Computed values

Task: estimate the rev-vdW-DF2 result for *N2H4 → *NH2NH + *H on PF3*-precovered Ru(0001), 2.9 PF3* nm⁻² (simulation cell of 1.02 nm² in the surface plane) (remark: this method missed its lab check on clean surfaces' barriers; any barrier to entering the layer is left out).
Answer: transition-state energy relative to the gas-phase reactant -1.03 eV